DFT (r2SCAN) run on tetragonal Zn2CdSeTe2 [I-4m2, tetragonal] finished: calculated band gap = 1.30 eV
hybrid DFT (HSE06) run on orthorhombic InLaO3 [Pnma, orthorhombic], arsenic-for-oxygen substitution (3-fold site), substitution level 1/24 finished: calculated gap between filled and empty levels = 1.369 eV, net spin moment of the cell = 1 μB, largest spin moment on one atom = 0.427 μB
DFT (r2SCAN) run on tetragonal SnO, two-dimensional (2D) nanosheet, 3-layer finished: calculated smallest direct gap = 2.232 eV; vs observed: bulk SnO (P4/nmm): smallest direct gap 2.27 eV
DFT (r2SCAN) run on monoclinic Nb4Ta2C3 [Cm, monoclinic], neutral niobium-site vacancy (site 3 of 4), 27-site supercell, all Δμ = 0 relative to the elemental phases finished: defect formation energy = 5.06 eV
DFT (r2SCAN) run on rhombohedral NbZr4N5 [R-3m, rhombohedral], neutral hydrogen interstitial, 30-site supercell, all Δμ = 0 relative to the elemental phases finished: defect formation energy = 1.37 eV
TASK run on trigonal Mo2FeCsO8 [P-3, trigonal], neutral lithium interstitial, 36 atoms per supercell (remark: not the ground state) finished: net spin moment of the cell = 14 μB, largest spin moment on one atom = 4.165 μB
BEEF-vdW run on monoclinic Mo4WS10 [Cm, monoclinic], two-dimensional (2D) nanosheet, 2-layer (remark: doubtful) finished: electron affinity = 4.58 eV
DFT (r2SCAN) run on (100) orthorhombic SnInAu2 surface [Pmmn, orthorhombic], 8.5 Å thick film finished: surface energy = 0.77 J/m2
DFT (PBEsol) run on monoclinic Bi4Sc2Ba3 [C2/m, monoclinic], neutral scandium on the bismuth site (3-fold site), 27-site supercell, all Δμ = 0 relative to the elemental phases (remark: doubtful) finished: defect formation energy = 3.56 eV
DFT (PBEsol) run on CaZn2Bi2 [P-3m1], (11-20) surface, 9.1 Å film finished: electron affinity = 3.27 eV
PET-OMat-S (machine-learned potential) run on monoclinic Ag2KCs3Sb2 [Pm, monoclinic], neutral potassium on the cesium site (site 3 of 3), 32-site supercell, all Δμ = 0 relative to the elemental phases finished: defect formation energy = 0.10 eV
DFT (LDA) run on (11-20) rhombohedral AlCrF6 surface [R-3, rhombohedral], 7.4 Å thick film finished: largest spin moment on one atom = 2.939 μB
hybrid DFT (HSE06) run on CoNi3Cu2 [Pmn21], (100) surface, 4.9 Å film (remark: doubtful) finished: work function = 4.25 eV
DFT (PBEsol) run on orthorhombic Co12W2TaTi [Amm2, orthorhombic], neutral tungsten-site vacancy (site 1 of 2), 32-site supercell, all Δμ = 0 relative to the elemental phases (remark: doubtful: the cells may be in different spin or electronic states, so their differences needn't come from the stated change) finished: defect formation energy = 3.96 eV
DFT (LDA) run on (11-20) trigonal NaKTeBr6 surface [P312, trigonal], 11.0 Å thick film (remark: doubtful: it includes the strain energy of another functional's geometry) finished: surface energy = 0.40 J/m2
r2SCAN-L run on cubic Cr4Nb5Ta7 [P-43m, cubic] (remark: doubtful: it includes the strain energy of another functional's geometry) finished: energy of mixing from Nb3Cr and Ta3Cr in the Fm-3m structure = -19.70 meV/atom
PBEsol+D3(BJ) run on orthorhombic Ga5As3Te3 [Pmm2, orthorhombic], germanium-for-gallium substitution (next to 3 As and 1 Te), substitution level 1/15 finished: density of states within about 0.4 eV of the Fermi level = 0.154 states/eV per atom
rVV10 run on triclinic Sb6S2Te7 [P-1, triclinic], neutral antimony-site vacancy (next to 2 S and 4 Te), 30 atoms per supercell finished: mean outward shift of the defect site's first shell of neighbours = 0.061 Å, largest shift of a host atom = 0.238 Å
r2SCAN+rVV10 run on trigonal AlCoHf [P31m, trigonal], gallium-for-cobalt substitution (9-fold site), substitution level 1/9 finished: density of states within about 0.4 eV of the Fermi level = 0.579 states/eV per atom
r2SCAN+SOC run on ScZrGa4 [Imm2], (010) surface, 6.6 Å film (remark: doubtful: it includes the strain energy of another functional's geometry) finished: surface energy = 1.57 J/m2
DFT (PBEsol) run on Sc3PdO, (100) film, about 9 Å thick (on the ordered crystal's own axes), with In for the outermost Sc finished: work function = 3.92 eV
r2SCAN+SOC run on tetragonal NbTa2 [I4/mmm, tetragonal] (remark: doubtful: it includes the strain energy of another functional's geometry) finished: energy of formation = 0.00 eV/atom
hybrid DFT (HSE06) run on D019 GaMn3, zirconium-for-manganese substitution, substitution level 1/18 (remark: not the ground state) finished: density of states within about 0.4 eV of the Fermi level = 0.393 states/eV per atom, spin polarisation near the Fermi level = -37.40 %, net spin moment of the cell = 71.17 μB, largest spin moment on one atom = 4.402 μB
r2SCAN+D3(BJ) run on (110) cubic Zn2TiMg surface [Fm-3m, cubic], 8.9 Å thick film finished: work function = 4.43 eV
TM run on tetragonal Al2Ag2La [I4/mmm, tetragonal] finished: density of states within about 0.4 eV of the Fermi level = 0.620 states/eV per atom
HISS run on trigonal AlMoTiN [P-3m1, trigonal], neutral aluminum on the titanium site, 32 atoms per supercell finished: density of states within about 0.4 eV of the Fermi level = 0.432 states/eV per atom
DFT (r2SCAN) run on tetragonal NiNbSi [P4/nmm, tetragonal] finished: density of states within about 0.4 eV of the Fermi level = 0.662 states/eV per atom
DFT (LDA) run on tetragonal Rh2CoFe5 [I4/mmm, tetragonal] finished: volume = 11.7 Å³/atom
r2SCAN+rVV10 run on Ta2AlC MAX phase [P63/mmc], Co substituting for Ta, 1 in 16 finished: substitution energy = 2.52 eV
hybrid DFT (HSE06) run on cubic Pd6Y2B [Fm-3m, cubic], neutral boron-site vacancy, 36-site supercell, all Δμ = 0 relative to the elemental phases (remark: doubtful: it includes the strain energy of another functional's geometry) finished: defect formation energy = -0.77 eV
hybrid DFT (HSE06) run on tetragonal W2Ta3 [I4/mmm, tetragonal], rhenium-for-tungsten substitution, substitution level 1/10 finished: substitution energy = -1.19 eV
DFT (PBEsol) run on L10 IrV [P4/mmm, tetragonal], lead-for-iridium substitution, substitution level 1/16 finished: density of states within about 0.4 eV of the Fermi level = 0.944 states/eV per atom